{"compound": "Y₁₂MgCo₅", "space_group": "Immm, orthorhombic", "method": "r²SCAN", "net magnetization [Bohr magnetons per atom]": 0.00}
{"compound": "Cs2NaYCl6", "space_group": "Fm-3m", "method": "r2SCAN+rVV10", "net magnetization [Bohr magnetons per atom]": 0.00}
{"compound": "Ca₄Ti₃O₁₀", "space_group": "Pbca, orthorhombic", "method": "r²SCAN", "net magnetization [Bohr magnetons per atom]": 0.00}
{"compound": "Ni₂In₃", "space_group": "P3̄m1, trigonal", "method": "r2SCAN+rVV10", "net magnetization [Bohr magnetons per atom]": 0.00}
{"compound": "LiSiF5", "space_group": "C2/c", "method": "r2SCAN+rVV10", "net magnetization [Bohr magnetons per atom]": 0.00}
{"compound": "Zr₅Sn₃Si", "space_group": "P6₃/mcm, hexagonal", "method": "r²SCAN", "net magnetization [Bohr magnetons per atom]": 0.00}
{"compound": "GeW17Se36", "space_group": "P-6m2", "method": "r2SCAN+rVV10", "remark": "the magnetic order is undecided", "net magnetization [Bohr magnetons per atom]": 0.04}
{"compound": "Na₂Sn₄O₉", "space_group": "P3̄c1, trigonal", "method": "r²SCAN", "net magnetization [Bohr magnetons per atom]": 0.00}
{"compound": "Ti₄NbC₄", "space_group": "I4/m, tetragonal", "method": "r²SCAN", "net magnetization [Bohr magnetons per atom]": 0.00}
{"compound": "LaAg₅Cd₇", "space_group": "Imm2, orthorhombic", "method": "r2SCAN+rVV10", "net magnetization [Bohr magnetons per atom]": 0.00}
{"compound": "Cu3TaTe2Se2", "space_group": "Cmm2", "method": "HSEsol", "net magnetization [Bohr magnetons per atom]": 0.00}
{"compound": "Fe₆Ga₂N", "space_group": "P4/mmm, tetragonal", "method": "r²SCAN", "net magnetization [Bohr magnetons per atom]": 0.62}
{"compound": "betaII-Li₂ZnSiO₄", "method": "HSE", "net magnetization [Bohr magnetons per atom]": 0.00}
{"compound": "Al15Ge16SbO48", "space_group": "P312", "method": "r²SCAN", "net magnetization [Bohr magnetons per atom]": 0.00}
{"compound": "Ac₃Rh₂", "space_group": "R3̄, rhombohedral", "method": "r²SCAN", "net magnetization [Bohr magnetons per atom]": 0.00}
{"compound": "AgPdO₂", "space_group": "P2/m, monoclinic", "method": "r²SCAN", "net magnetization [Bohr magnetons per atom]": 0.00}